Task: estimate the r2SCAN on HSE06 geometries result for F at the O position complexed with the N interstitial (F$_{\mathrm{O}}$–N$_{\mathrm{i}}$) in baddeleyite-type HfO$_{2}$ (charge +1, spin 1/2, on the O site with 3 Hf at a mean 2.08 Å, about C1 symmetry, nucleus: O with 3 Hf at 2.04 to 2.14 Å, 2.5 Å from the atom with the most spin) (remark: this charge is never the stable one; the sign means little, as η is near 1).
Answer: ¹⁷O quadrupolar coupling constant C$_{Q}$ 0.67 MHz

Q: What does r2SCAN on HSE06 geometries give for As on Si's site next to a vacancy of Si in alpha-quartz SiO2 (P3221) (charge 0, spin 1/2, about C1 symmetry, nucleus: O with 2 Si at 1.67 Å, part of the defect, 2.88 Å from the atom with the most spin)?
A: The ¹⁷O quadrupolar coupling constant C$_{Q}$ is -7.76 MHz and the atomic spin population (Voronoi partitioning) is -0.001 electrons.